Simulation summary

compound; symmetry; system; functional; remark; result
HfSe2; P-3m1; interstitial F; the study of a defect (r²SCAN+rVV10, against HSE06's band edges); -; "defect formation energy E_f (E_F at midgap, most favorable chemical potentials) 1.62 eV; midgap interstitial formation energy E_form relative to the elemental phase -2.40 eV"
YMoB₃; P2₁/m; -; r2SCAN; -; volume 11.5 A^3/atom
Sc3TlN; Pm-3m; (310) surface; r2SCAN; -; workfunction 3.15 eV
Ba₃Ho₂O₆; I4/mmm; point defect Th_Ho; the study of a defect in HSE06 (with r²SCAN's lattice and size correction); 4f levels left out; "HSE06 donor charge transition level below the conduction band minimum 0.70 eV; defect acceptor ionization energy E_A − E_V calculated with HSE06 3.72 eV; deepest defect level from the nearest band edge (HSE06) 0.70 eV"
CaZn2; P63/mmc; -; r2SCAN; -; "mass density 4.87 g/cm³; formation energy with respect to competing phases 21 meV per atom; cohesion energy 1.97 eV atom⁻¹; density of states at the Fermi energy 0.43 per eV per atom"
Zr₈Pd₃Ag; P4/mmm; -; r2SCAN; -; volume 20.4 A^3/atom
γ-Mg₂GeO₄; -; point defect Auᵢ; r²SCAN, against HSE06's band edges; -; trap depth of the deepest defect level, relative to the nearest band edge 1.42 eV
Ti5VC4; C2/m; dilute O solute; r2SCAN; -; "solution energy of O on the C site -5.60 eV; enthalpy of solution of O substituting for C at the solubility limit 0.04 eV; volume change per O atom substituting for C -0.2 Å3"
CuIn2PS2; I-4m2; -; r2SCAN; no self-trapped carrier was found; self-trapped hole (STH) binding energy 0.00 eV
Ba₃NiO₅; I4/mcm; -; r2SCAN; -; total magnetic moment per atom 0.44 μ_B/atom
Ag2ZnSiTe4; I-42m; (105) surface; r²SCAN+rVV10; perhaps lowered by a distortion; surface energy 0.47 J m⁻²
Zn₄BeS₅; I-4; -; the study of doping limits (r²SCAN, against HSE06's band edges); -; upper limit of the Fermi level under n-type doping, measured down from the CBM 0.57 eV